Computed values

hexagonal La₂O₃, substitutional Li impurity at the La site by hybrid DFT (HSE06) (remark: this charge state isn't settled) => shortest Li–O bond length, q = +2 1.95 Å, lithium displacement from the lattice site in the +2 charge state 0.72 Å, shortest Li–O bond length, q = +1 1.97 Å, lithium displacement from the lattice site in the +1 charge state 0.72 Å, shortest Li–O bond length, q = 0 1.99 Å, lithium displacement from the lattice site in the 0 charge state 0.59 Å
HfZrO₄ (P1̄), substitutional Li impurity at the Zr site, alloy with ordered site occupancies by DD-RSH-CAM => shortest Li–O bond length, q = -3 1.92 Å, lithium displacement from the lattice site in the -3 charge state 0.27 Å